Computed values

When the reaction In(CH3)2* → InCH3* + CH3* (decomposition of an adsorbed fragment; the group's CH3 moves to a surface In atom that is bonded to its site, and its In atom bonds to a surface In atom that is bonded to its site) at two bonded surface atoms (In-CH3 and P-In(CH3)2) on otherwise clean (110)-oriented InP surface (1.47 nm² cell) is calculated with r²SCAN+rVV10 (remark: the surface rearranged as it relaxed), the Bader net atomic charge on the reacting P atom, transition state is -1.00 e and the Bader net atomic charge on the reacting C atom, transition state is -0.51 e.